{"compound": "H-decorated O vacancy near the interface of amorphous La₂O₃ on amorphous SiO₂", "system": "1.6 Å deep in a-SiO₂, measured from interface 1", "method": "HSE", "remark": "one site in one model; not checked against measurements", "binding energy of H relative to a free H atom (positive if bound), charge state 0 before and after binding [eV]": 1.21, "dissociation energy for release of a free H atom, E_F = E_CBM of a-La₂O₃ [eV]": 3.12}
{"compound": "near-interfacial C DB (three back bonds to Si) with added H in model 2 of a stack of SiO₂ on {0001}-oriented 4H-SiC", "system": "depth 0.9 Å in the 4H-SiC, SiO₂ on C-face (0001̄), interface 2", "method": "HISS", "remark": "one site in one model; a lower structure may be missing; the same calculation in HSE06 missed its lab check", "binding energy of H relative to a free H atom (positive if bound), charge state 0 before and after binding [eV]": 4.54, "binding energy relative to an isolated H atom (positive if bound) with the Fermi level at the 4H-SiC valence band maximum [eV]": 4.54, "binding energy relative to an isolated H atom with the Fermi level at midgap of 4H-SiC (positive = bound) [eV]": 4.54, "H binding energy E_b (free-atom reference, positive if bound, E_F at the 4H-SiC CBM) [eV]": 3.07}
{"compound": "Se vacancy with added H close to the interface between amorphous Al₂O₃ and the underlying monolayer WSe₂", "system": "1.6 Å from interface 1 in monolayer WSe₂", "method": "r2SCAN+rVV10", "remark": "one site in one model; includes a wider rearrangement of the stack; not checked against measurements", "binding energy of H relative to a free H atom (positive if bound), charge state -1 before and after binding [eV]": 2.74, "binding energy of H relative to a free H atom (positive if bound), charge state -2 before and after binding [eV]": 2.60, "binding energy of H relative to the free atom (positive = bound), Fermi energy at the conduction band edge of monolayer WSe₂ [eV]": 2.74}
{"compound": "N_O with added H near the a-HfO₂/a-In₂O₃ interface", "system": "0.6 Å deep in a-In₂O₃, measured from interface 1", "method": "HISS", "remark": "one site in one model; includes a wider rearrangement of the stack; not checked against measurements", "binding energy of H relative to a free H atom (positive if bound), charge state +2 before and after binding [eV]": 3.55}
{"compound": "an O vacancy with added H near the interface of amorphous Al2O3 on amorphous InGaZnO4", "system": "1.2 Å into the amorphous Al2O3 from interface 1", "method": "HSE", "remark": "one site in one model; the defect moves or rebonds away from this site; a lower structure may be missing; the passivant doesn't stay bonded at the defect; includes a wider rearrangement of the stack; its depth differs with its charge; not checked against measurements", "binding energy of H relative to a free H atom (positive if bound), charge state +2 before and after binding [eV]": 1.10, "dissociation energy for release of a free H atom, E_F = E_CBM of a-InGaZnO₄ [eV]": 2.73}
{"compound": "an N vacancy with added H near the interface of SiO2 on the polar faces of GaN", "system": "3.9 Å into the GaN from interface 1, the Ga face, (0001), of GaN against SiO2", "method": "r²SCAN", "remark": "one site in one model; not checked against measurements", "binding energy of H relative to a free H atom (positive if bound), charge state +1 before and after binding [eV]": 1.60, "binding energy of H relative to a free H atom (positive if bound), charge state 0 before and after binding [eV]": 2.47, "H removal energy referenced to the free atom at E_F = E_v + E_g of GaN (positive if bound) [eV]": 2.47}
{"compound": "H-decorated O vacancy near the interface of amorphous HfO₂ on amorphous SiO₂", "system": "1.5 Å deep in a-SiO₂, measured from interface 1", "method": "r²SCAN", "remark": "one site in one model; the defect moves or rebonds away from this site; includes a wider rearrangement of the stack; not checked against measurements", "dissociation energy for release of a free H atom, E_F = E_CBM of a-HfO₂ [eV]": 4.14}
{"compound": "C_O with added H near the a-HfO₂/a-InGaZnO₄ interface", "system": "6.7 Å deep in a-InGaZnO₄, measured from interface 1", "method": "HSE", "remark": "one site in one model; includes a wider rearrangement of the stack; an unsure charge correction; not checked against measurements", "dissociation energy for release of a free H atom, E_F = E_CBM of a-InGaZnO₄ [eV]": 1.84}
{"compound": "C_O with added H near the a-SiO₂/a-InGaZnO₄ interface", "system": "4.0 Å deep in a-InGaZnO₄, measured from interface 1", "method": "HISS", "remark": "one site in one model; includes a wider rearrangement of the stack; an unsure charge correction; its depth differs with its charge; not checked against measurements", "binding energy of H relative to a free H atom (positive if bound), charge state +4 before and after binding [eV]": 0.59}
{"compound": "a Ga vacancy with added H near the interface of amorphous HfO2 on amorphous InGa3Zn2O8", "system": "3.0 Å into the amorphous InGa3Zn2O8 from interface 1", "method": "HSE", "remark": "one site in one model; the defect moves or rebonds away from this site; includes a wider rearrangement of the stack; the passivant doesn't stay bonded at the defect; an unsure charge correction; not checked against measurements", "detachment energy of hydrogen as a free atom when the Fermi level lies at the valence band edge of amorphous InGa₃Zn₂O₈ [eV]": 5.89}
{"compound": "a Si dangling bond (backed by three Si) with added H near the interface of HfO2/SiO2 on Si(001)", "system": "0.6 Å into the Si from interface 1, the upper (001) face of Si against SiO2", "method": "HISS", "remark": "one site in one model; a lower structure may be missing; the same calculation in HSE06 missed its lab check", "binding energy of H relative to a free H atom (positive if bound), charge state 0 before and after binding [eV]": 3.50, "H binding energy with respect to the isolated atom, Fermi energy at the valence-band edge of Si (positive if binding is favourable) [eV]": 3.44, "dissociation energy to release a free H atom with the Fermi level at midgap of Si (positive if bound) [eV]": 3.50, "binding energy E_b with respect to a free H atom (E_F at the Si CBM, E_b > 0 if bound) [eV]": 3.25}
{"compound": "SiO₂ on Si(001)", "system": "Si dangling bond (backed by three Si, a centre of the Pb family) with added H near the interface, 1.0 Å deep in Si, measured from interface 1", "method": "HSE", "remark": "one site in one model; a lower structure may be missing; this method missed its lab check", "binding energy of H relative to a free H atom (positive if bound), charge state 0 before and after binding [eV]": 3.49, "H binding energy with respect to the isolated atom, Fermi energy at the valence-band edge of Si (positive if binding is favourable) [eV]": 3.49, "dissociation energy to release a free H atom with the Fermi level at midgap of Si (positive if bound) [eV]": 3.49, "binding energy E_b with respect to a free H atom (E_F at the Si CBM, E_b > 0 if bound) [eV]": 3.14}
{"compound": "Sn on Ga's site with added H near the interface of amorphous SiO2 on β-Ga2O3(-201)", "system": "2.6 Å inside β-phase Ga₂O₃ from interface #1", "method": "HSE", "remark": "one site in one model; its depth differs with its charge; not checked against measurements", "binding energy of H relative to a free H atom (positive if bound), charge state +1 before and after binding [eV]": 1.32}
{"compound": "a Ga vacancy with added H near the interface of pseudomorphic Al0.25Ga0.75N on GaN(0001)", "system": "4.2 Å into the Al0.25Ga0.75N from interface 1, the Ga face, (0001), of GaN against Al0.25Ga0.75N", "method": "HISS", "remark": "one site in one model; a broken-symmetry spin state; not checked against measurements", "binding energy of H relative to a free H atom (positive if bound), charge state +1 before and after binding [eV]": 4.79}
{"compound": "O dangling bond (backed by one Al) with added H near the interface of amorphous Al2O3 on monolayer MoS2", "system": "0.3 Å deep in a-Al₂O₃, measured from interface 2", "method": "HISS", "remark": "one site in one model; a nearby site is lower; a lower state of another sort isn't counted; includes a wider rearrangement of the stack; a lower structure may be missing; not checked against measurements", "binding energy of H relative to the free atom (positive = bound), Fermi energy at the conduction band edge of monolayer MoS₂ [eV]": 4.31}
{"compound": "near-interface N_O after H addition in a stack of amorphous Al₂O₃ on (001)-oriented bixbyite In₂O₃", "system": "depth into In₂O₃ (bixbyite) from interface 1: 2.5 Å", "method": "HSE", "remark": "one site in one model; includes a wider rearrangement of the stack; an unsure charge correction; the passivant doesn't stay bonded at the defect; its depth differs with its charge; not checked against measurements", "binding energy of H relative to a free H atom (positive if bound), charge state +5 before and after binding [eV]": 4.34, "binding energy of H relative to a free H atom (positive if bound), charge state +4 before and after binding [eV]": 3.13, "energy needed to detach the bound H as a free atom when E_F lies at the bixbyite In₂O₃ valence band maximum (VBM) [eV]": 5.64, "binding energy relative to an isolated H atom with the Fermi level at midgap of bixbyite In₂O₃ (positive = bound) [eV]": 4.04}
{"compound": "H-decorated •Ge≡Ge_3 center in the near-interface region of a GeO₂/Ge(001) stack", "system": "1.5 Å deep in Ge, measured from interface 2", "method": "HISS", "remark": "one site in one model; a lower structure may be missing; not checked against measurements", "binding energy of H relative to a free H atom (positive if bound), charge state 0 before and after binding [eV]": 3.18, "H binding energy with respect to the isolated atom, Fermi energy at the valence-band edge of Ge (positive if binding is favourable) [eV]": 3.18, "dissociation energy to release a free H atom with the Fermi level at midgap of Ge (positive if bound) [eV]": 2.99, "binding energy E_b with respect to a free H atom (E_F at the Ge CBM, E_b > 0 if bound) [eV]": 2.53}
{"compound": "Mg on Ga's site with added H near the interface of Si3N4 on the polar faces of Al0.25Ga0.75N", "system": "3.1 Å into the Al0.25Ga0.75N from interface 1, the metal face, (0001), of Al0.25Ga0.75N against Si3N4", "method": "r²SCAN", "remark": "one site in one model; its depth differs with its charge; not checked against measurements", "E_bind(H) (relative to the isolated atom, ε_F at the VBM of Al₀.₂₅Ga₀.₇₅N, positive if exothermic) [eV]": 4.96, "hydrogen binding energy referenced to the isolated atom (Fermi energy at the center of the Al₀.₂₅Ga₀.₇₅N bandgap, positive if favorable) [eV]": 3.51, "H removal energy referenced to the free atom at E_F = E_v + E_g of Al₀.₂₅Ga₀.₇₅N (positive if bound) [eV]": 2.06}
{"compound": "a Ga dangling bond (backed by three N) with added H near the interface of Si3N4 on the polar faces of GaN", "system": "0.6 Å into the GaN from interface 1, the Ga face, (0001), of GaN against Si3N4", "method": "HSE", "remark": "one site in one model; a lower structure may be missing; a form with H as a separate proton is probably lower; not checked against measurements", "binding energy of H relative to a free H atom (positive if bound), charge state 0 before and after binding [eV]": 3.48, "E_bind(H) (relative to the isolated atom, ε_F at the VBM of GaN, positive if exothermic) [eV]": 0.83}
{"compound": "O vacancy with added H near the interface of orthorhombic Hf₀.₅Zr₀.₅O₂(100) on amorphous SiO₂", "system": "offset 0.7 Å from interface no. 1 toward the interior of the orthorhombic Hf₀.₅Zr₀.₅O₂", "method": "HISS", "remark": "one site in one model; the defect moves or rebonds away from this site; the passivant doesn't stay bonded at the defect; its depth differs with its charge; not checked against measurements", "binding energy of H relative to a free H atom (positive if bound), charge state +2 before and after binding [eV]": 0.58}
{"compound": "C on O's site with added H near the interface of amorphous Al2O3 on amorphous In3GaZn2O8", "system": "5.3 Å into the amorphous In3GaZn2O8 from interface 1", "method": "r²SCAN", "remark": "one site in one model; includes a wider rearrangement of the stack; its depth differs with its charge; not checked against measurements", "binding energy of H relative to a free H atom (positive if bound), charge state +4 before and after binding [eV]": -0.80}
{"compound": "Si vacancy with added H near the interface of pseudomorphic Si0.75Ge0.25 on Si(001)", "system": "3.4 Å deep in Si, measured from interface 1", "method": "HISS", "remark": "one site in one model; not checked against measurements", "binding energy of H relative to a free H atom (positive if bound), charge state +1 before and after binding [eV]": 3.17, "binding energy of H relative to a free H atom (positive if bound), charge state -1 before and after binding [eV]": 3.13, "binding energy of H relative to a free H atom (positive if bound), charge state -2 before and after binding [eV]": 2.93, "E_bind(H) (relative to the isolated atom, ε_F at the VBM of Si₀.₇₅Ge₀.₂₅, positive if exothermic) [eV]": 3.18, "H removal energy referenced to the free atom at E_F = E_v + E_g of Si₀.₇₅Ge₀.₂₅ (positive if bound) [eV]": 2.93}
{"compound": "B on Si's site with added H near the interface of HfO2 on Si(001)", "system": "3.1 Å into the Si from interface 1, the upper (001) face of Si against HfO2", "method": "HISS", "remark": "one site in one model; the passivant doesn't stay bonded at the defect; its depth differs with its charge; not checked against measurements", "binding energy of H relative to a free H atom (positive if bound), charge state 0 before and after binding [eV]": 2.80, "H binding energy with respect to the isolated atom, Fermi energy at the valence-band edge of Si (positive if binding is favourable) [eV]": 2.80, "dissociation energy to release a free H atom with the Fermi level at midgap of Si (positive if bound) [eV]": 2.25, "binding energy E_b with respect to a free H atom (E_F at the Si CBM, E_b > 0 if bound) [eV]": 1.55}
{"compound": "N vacancy with added H near the Al₂O₃/GaN(0001) interface", "system": "N-face GaN(0001̄)/Al₂O₃, interface no. 2, 0.9 Å on the GaN side", "method": "HSE", "remark": "one site in one model; includes a wider rearrangement of the stack; the passivant doesn't stay bonded at the defect; an unsure charge correction; not checked against measurements", "hydrogen binding energy referenced to the isolated atom (Fermi energy at the center of the GaN bandgap, positive if favorable) [eV]": 2.31}